Calculated properties

crystal & symmetry & system & theory & calculated E$_g$^dir [eV] \\
\hline
ordered WSe$_{0.5}$Te$_{1.5}$ & P2$_1$/m & - & GW (G0W0 from PBEsol) & 1.165 \\
CdCu$_2$GeSTe$_3$ & Cm & (010) surface plane, thickness t = 4.2 Å & DFT-PBEsol & 1.087 \\